Simulation summary

We ran LDA on polar Pca2₁ Hf$_{0.5}$Zr$_{0.5}$O$_{2}$ with cation-site fractions of 6.25% La and 6.25% Ta ((001) layer under equibiaxial strain of -2%, one Hf$_{14}$Zr$_{14}$La$_{2}$Ta$_{2}$O$_{64}$ special quasi-random cell, domain-wall-free polarization reversal through the tetragonal phase) (remark: the same calculation in r2SCAN+rVV10 missed its lab check; real films switch at far lower fields) and found that its intrinsic coercive field from the maximum slope of the switching path, forward is 9.0 MV/cm and its intrinsic coercive field for backward switching, from the steepest slope of the energy path is 10.0 MV/cm. We ran LDA on AlN (wurtzite), Hf content 6.25% of cation sites, compensating cation vacancies 2.08% of cation sites (uniform switching path through layered-hexagonal, (0001) film, ε$_{biax}$ = -1%, one quasirandom Al$_{44}$Hf$_{3}$N$_{48}$ cell) (remark: the same calculation in r2SCAN+rVV10 missed its lab check; real films switch at far lower fields) and found that its intrinsic coercive field from the maximum slope of the switching path, forward is 32.6 MV/cm and its intrinsic coercive field for backward switching, from the steepest slope of the energy path is 32.6 MV/cm. We ran GGA-PBEsol on wurtzite AlN with O on 6.25% of the anion sites and compensating vacancies on 2.08% of the cation sites ((0001) film at -2% biaxial strain, Al47N45O3 cell, uniform polarization reversal through the layered hexagonal structure) (remark: the same calculation in r2SCAN+rVV10 missed its lab check; real films switch at far lower fields) and found that its intrinsic coercive field from the maximum slope of the switching path, forward is 43.1 MV/cm and its intrinsic coercive field for backward switching, from the steepest slope of the energy path is 43.1 MV/cm. We ran r2SCAN+rVV10 on polar orthorhombic (Pca21) Hf0.25Zr0.75O2 with Al on 6.25% of the cation sites and compensating vacancies on 1.56% of the O sites (stress-free, one quasi-random Zr23Hf7Al2O63 cell, uniform polarization reversal with the polar and spacer layers swapping roles) (remark: this method missed its lab check; real films switch at far lower fields) and found that its intrinsic coercive field from the maximum slope of the switching path, forward is 6.5 MV/cm and its intrinsic coercive field for backward switching, from the steepest slope of the energy path is 3.6 MV/cm. We ran r²SCAN on polar orthorhombic (Pca21) HfO2 with Y on 6.25% of the cation sites and compensating vacancies on 1.56% of the O sites, with the dopants filling adjacent cation planes in turn, normal to the polar phase's c axis (stress-free, Hf30Y2O63 cell, uniform polarization reversal with the polar and spacer layers swapping roles) (remark: the same calculation in r2SCAN+rVV10 missed its lab check; another path to the same state is lower; real films switch at far lower fields) and found that its intrinsic coercive field from the maximum slope of the switching path, forward is 13.6 MV/cm and its intrinsic coercive field for backward switching, from the steepest slope of the energy path is 12.9 MV/cm. We ran r2SCAN+rVV10 on wurtzite AlN with 8.33% Ca and 8.33% Zr on the cation sublattice (uniform switching path through layered-hexagonal, (0001) film, ε$_{biax}$ = -1%, one quasirandom Al$_{40}$Ca$_{4}$Zr$_{4}$N$_{48}$ cell) (remark: this method missed its lab check; real films switch at far lower fields) and found that its intrinsic coercive field from the maximum slope of the switching path, forward is 35.5 MV/cm and its intrinsic coercive field for backward switching, from the steepest slope of the energy path is 34.1 MV/cm. When wurtzite AlN with Zn on 16.7% of the cation sites and Hf on 16.7% of the cation sites ((0001) film at -3% biaxial strain, one quasi-random Al32Zn8Hf8N48 cell, uniform polarization reversal through the layered hexagonal structure) is calculated with r2SCAN+rVV10 (remark: this method missed its lab check; real films switch at far lower fields), the intrinsic coercive field from the maximum slope of the switching path, forward is 44.7 MV/cm and the intrinsic coercive field for backward switching, from the steepest slope of the energy path is 45.0 MV/cm. When polar orthorhombic (Pca21) Hf0.5Zr0.5O2 with Sr on 3.12% of the cation sites and compensating vacancies on 1.56% of the O sites ((001) film at +1% biaxial strain, one quasi-random Zr16Hf15SrO63 cell, uniform polarization reversal with the polar and spacer layers swapping roles) is calculated with GGA-PBEsol (remark: the same calculation in r2SCAN+rVV10 missed its lab check; real films switch at far lower fields), the intrinsic coercive field from the maximum slope of the switching path, forward is 23.0 MV/cm and the intrinsic coercive field for backward switching, from the steepest slope of the energy path is 12.4 MV/cm. When wurtzite AlN with 8.33% Mg and 8.33% Hf on the cation sublattice (uniform switching path through layered-hexagonal, (0001) film, ε$_{biax}$ = -3%, one quasirandom Al$_{40}$Mg$_{4}$Hf$_{4}$N$_{48}$ cell) is calculated with r²SCAN (remark: the same calculation in r2SCAN+rVV10 missed its lab check; real films switch at far lower fields), the intrinsic coercive field from the maximum slope of the switching path, forward is 44.6 MV/cm and the intrinsic coercive field for backward switching, from the steepest slope of the energy path is 43.7 MV/cm. We ran LDA on wurtzite AlN with Mg on 16.7% of the cation sites and Zr on 16.7% of the cation sites ((0001) film at -2% biaxial strain, one quasi-random Al32Mg8Zr8N48 cell, uniform polarization reversal through the layered hexagonal structure) (remark: the same calculation in r2SCAN+rVV10 missed its lab check; real films switch at far lower fields) and found that its intrinsic coercive field from the maximum slope of the switching path, forward is 30.7 MV/cm and its intrinsic coercive field for backward switching, from the steepest slope of the energy path is 29.9 MV/cm. When Pca2₁ HfO$_{2}$ with 6.25% Gd on cation sites, compensated by vacancies on 1.56% of O sites ((111) layer under equibiaxial strain of -1%, one Hf$_{30}$Gd$_{2}$O$_{63}$ special quasi-random cell, domain-wall-free polarization reversal through the tetragonal phase) is calculated with LDA (remark: the same calculation in r2SCAN+rVV10 missed its lab check; real films switch at far lower fields), the intrinsic coercive field from the maximum slope of the switching path, forward is 13.5 MV/cm and the intrinsic coercive field for backward switching, from the steepest slope of the energy path is 10.9 MV/cm. When Pca2₁ Hf$_{0.5}$Zr$_{0.5}$O$_{2}$ with 6.25% Lu on cation sites, compensated by vacancies on 1.56% of O sites ((111) layer under equibiaxial strain of +2%, one Hf$_{15}$Zr$_{15}$Lu$_{2}$O$_{63}$ special quasi-random cell, domain-wall-free polarization reversal through the tetragonal phase) is calculated with GGA-PBEsol (remark: the same calculation in r2SCAN+rVV10 missed its lab check; real films switch at far lower fields), the intrinsic coercive field from the maximum slope of the switching path, forward is 7.4 MV/cm and the intrinsic coercive field for backward switching, from the steepest slope of the energy path is 7.2 MV/cm. We ran r²SCAN on polar orthorhombic (Pca21) HfO2 with Ce on 12.5% of the cation sites ((111) film at +2% biaxial strain, one quasi-random Hf28Ce4O64 cell, uniform polarization reversal through the tetragonal structure) (remark: the same calculation in r2SCAN+rVV10 missed its lab check; real films switch at far lower fields) and found that its intrinsic coercive field from the maximum slope of the switching path, forward is 11.4 MV/cm and its intrinsic coercive field for backward switching, from the steepest slope of the energy path is 10.8 MV/cm. When polar orthorhombic (Pca21) HfO2 with La on 3.12% of the cation sites and V on 3.12% of the cation sites (stress-free, one quasi-random Hf30LaVO64 cell, uniform polarization reversal with the polar and spacer layers swapping roles) is calculated with r²SCAN (remark: the same calculation in r2SCAN+rVV10 missed its lab check; another path to the same state is lower; real films switch at far lower fields), the intrinsic coercive field from the maximum slope of the switching path, forward is 12.7 MV/cm and the intrinsic coercive field for backward switching, from the steepest slope of the energy path is 11.3 MV/cm. When wurtzite AlN with B on 12.5% of the cation sites and Gd on 12.5% of the cation sites (stress-free, one quasi-random Al36B6Gd6N48 cell, uniform polarization reversal through the layered hexagonal structure) is calculated with GGA-PBEsol (remark: the same calculation in r2SCAN+rVV10 missed its lab check; real films switch at far lower fields), the intrinsic coercive field from the maximum slope of the switching path, forward is 52.9 MV/cm and the intrinsic coercive field for backward switching, from the steepest slope of the energy path is 47.0 MV/cm. When polar orthorhombic (Pca21) Hf$_{0.75}$Zr$_{0.25}$O$_{2}$ with Si on 6.25% of the cation sites (σ = 0, Hf$_{23}$Zr$_{7}$Si$_{2}$O$_{64}$ SQS (one configuration), homogeneous P reversal through P4_2/nmc) is calculated with GGA-PBEsol (remark: the same calculation in r2SCAN+rVV10 missed its lab check; the tetragonal structure is distorted; real films switch at far lower fields), the intrinsic coercive field from the maximum slope of the switching path, forward is 31.8 MV/cm and the intrinsic coercive field for backward switching, from the steepest slope of the energy path is 9.3 MV/cm.